| Crystal | Symmetry | Case | Method | Remark | Formation energy [eV/atom] |
|---|---|---|---|---|---|
| Au2N4TeSe | P-1 | P-1 order with 100% unlike pairs | r2SCAN+D3(BJ) | - | -0.01 |
| Rb3K2AgSb2 | R-3m | - | r2SCAN+SOC | - | -0.53 |
| LiZn2ScO4 | Ama2 | - | r2SCAN | - | -2.36 |
| Mn5Rh | P4/mmm | - | MS2 | doubtful: it includes the strain energy of another functional's geometry | 0.27 |